DFT results

With vdW-DF3-opt2, we obtain for ordered Cs0.5Rb0.5HCl2 (I422, #97) a V/N of 27.3 Å³ per atom.
With DFT (PBEsol), we obtain for CuCd2Pt3 (P-3m1, #164) a V/N of 15.6 Å³ per atom.